Calculations on ZnTiMg (P4/nmm) with DFT (r2SCAN) yield a cell volume per atom of 17.5 A^3/atom.

Calculations on ε-indium(II) selenide (P-6m2) ((0001) in-plane biaxial strain of -1.2%) with r2SCAN+D3(BJ) yield a cell volume per atom of 29.1 A^3/atom.

With r2SCAN+rVV10, we obtain for Ti2Al (I4/mcm) a cell volume per atom of 16.9 A^3/atom.

With PET-MAD-S 1.6 (machine-learned potential), we obtain for Al2Cu2Te2SeS (P1) a cell volume per atom of 23.4 A^3/atom.

With DFT (PBEsol), we obtain for GaAl6P4As3 (R3m) a cell volume per atom of 21.4 A^3/atom.

With SevenNet-l3i5+D3(BJ) (machine-learned potential), we obtain for RhSbSe (P2_13) a cell volume per atom of 19.7 A^3/atom.

With DFT (PBEsol), we obtain for Fe6Al3VSi2 (Cmmm) a cell volume per atom of 10.9 A^3/atom.

Calculations on Cs2SiCl5I (I4mm) with DFT (r2SCAN) yield a cell volume per atom of 32.8 A^3/atom.

With rev-vdW-DF2, we obtain for As2S2Se (R-3m) a cell volume per atom of 21.5 A^3/atom.

With rVV10, we obtain for Ga4TeSe2S (Pm) a cell volume per atom of 26.6 A^3/atom.

Calculations on AuZr2P (Amm2) with AM05 yield a cell volume per atom of 18.3 A^3/atom.

Calculations on D019 YMg3 (P6_3/mmc) with DFT (PBEsol) yield a cell volume per atom of 24.4 A^3/atom.